DFT results

crystal & space group & case & method & result \\
\hline
tetragonal SiS$_2$(110) slab & - & 13.3 Å thick layer & PBE0@PBE & theoretical bandgap 4.16 eV \\
SiGe$_5$C$_2$ & P$\bar{4}$2m & - & DFT (PBE) & unit-cell parameter a 5.126 Å; cell length c 5.248 Å \\